DFT results

formula	system	theory	inward force on the departing fragment at 13.28 fs [eV/Å]	inward force on the departing fragment at 24.08 fs [eV/Å]	inward force on the departing fragment at 37.79 fs [eV/Å]	inward force on the departing fragment at 52.39 fs [eV/Å]	inward force on the departing fragment at 68.07 fs [eV/Å]	inward force on the departing fragment at 88.67 fs [eV/Å]
reconstruction of clean monoclinic HfO2(001) in which S was then put in place of O at 0.9 per nm²	recoil ejection of HfS from the surface, Hf at z_top − 0.88 Å (z_top = highest atom), HfS kicked as one unit along the outward normal with its shared ligands, bonded to the surface via 5 Hf-O and 2 S-Hf, A = 1.06 nm², T = 0 K, 21.61 eV recoil, single trajectory, fragment = kicked atoms + ligands that went with them − any that came off	r2SCAN molecular dynamics	5.86	5.78	5.36	4.77	6.70	7.96